DFT results

According to DFT (PBEsol), a neutral O-site vacancy (V$_\text{O}$) (site 1 of 2) in KNaWO$_2$F$_4$ in P4/nmm (calculated in a cell of 36 atoms) (remark: doubtful: the moment doesn't fit the electron count, so bands are partly filled on this k-mesh) has a total magnetic moment per cell of 1.419 μ_B and a maximum local spin moment of 0.403 μ_B.
At the N12 level, RuNi$_3$Al$_4$ in P4/mmm (remark: doubtful: it includes the strain energy of another functional's geometry) shows an E$_f$ of -0.71 eV atom⁻¹.
According to r2SCAN meta-GGA, Co2NiCu in P3m1 has a N(E) within ~0.4 eV of E$_F$ of 0.722 states/eV per atom, a spin polarization around the Fermi energy of -58.05 % and a maximum local spin moment of 1.893 μ_B.
According to r2SCAN meta-GGA, In$_2$TeS$_4$(100) surface in I4/m (slab thickness = 7.3 Å) has an electron affinity χ of 4.08 eV.
At the HSE06 hybrid DFT level, La$_2$RhSn$_4$(010) surface in Amm2 (slab thickness = 6.9 Å) shows a calculated bandgap of 0.00 eV.
At the DFT (PBEsol) level, Ru$_4$IrRh$_3$Co$_2$ in C2 shows a theoretical density of 13.20 g cm⁻³, a mean nearest-neighbor separation of 2.531 Å, a lattice parameter a of 4.550 Å, a b of 13.14 Å, a unit-cell parameter c of 4.551 Å and a lattice angle β of the conventional cell of 109.0 deg.
According to r2SCAN+D3(BJ)-ATM, Ca substituting for Sn in Ruddlesden-Popper Ba2SnO4 in I4/mmm (1 in 5) has a calculated widest DOS gap near the Fermi level E$_F$ of 3.526 eV and a calculated gap between the highest occupied and lowest unoccupied levels of 0.000 eV.
At the r2SCAN meta-GGA level, a La dopant on a Mo site (La$_\text{Mo}$) in rocksaline MgMoN$_2$ (1 out of 8) shows a lattice parameter a of 2.988 Å, a unit-cell parameter c of 10.55 Å, an avg. dopant–NN distance (6 neighbors) of 2.320 Å and a volume change per atom of 5.753 %.
According to HSE06 hybrid DFT, a thin (001)-oriented layer of Tl$_2$ZrBr$_6$ (around 12 Å in thickness, indices relative to the ordered structure's axes, outermost Br exchanged for I) has an IP of 6.92 eV.
According to HSE06 hybrid DFT, MoW$_2$Ni$_3$P$_3$ in Amm2 has a calculated bandgap of 0.00 eV.
At the vdW-DF-cx+U level, Sb substituting for S (next to 1 Mg and 3 Zn) in MgZn2S3 in Pmn21 (1 in 12) (remark: doubtful) shows a total magnetic moment per cell of 0.335 μ_B and a maximum local spin moment of 0.084 μ_B.
At the HSE06 hybrid DFT level, Hf$_2$ZrN in Cmmm shows a N(E) within ~0.4 eV of E$_F$ of 0.360 states/eV per atom.
According to r2SCAN meta-GGA, an In dopant on an Al site (In$_\text{Al}$) (next to 12 Al) in AuAl$_7$ in Fm$\bar{3}$m (1 out of 56) (remark: doubtful) has a N(E) within ~0.4 eV of E$_F$ of 0.342 states/eV per atom.
At the rVV10 level, Sn$_2$ZnO$_3$ in Pmmn shows a calculated smallest direct gap of 1.466 eV.
At the MACE-MPA-0+D3(BJ) (machine-learned potential) level, Te substituting for As (site 1 of 2) in Ga2Al2PAs3 in Fmm2 (1 in 12) shows an energy of substitution of 0.09 eV.
At the r2SCAN+D3(BJ) level, V2WMoS8 in P-6m2 shows a N(E) within ~0.4 eV of E$_F$ of 0.177 states/eV per atom, a spin polarization around the Fermi energy of -57.32 % and a maximum local spin moment of 0.948 μ_B.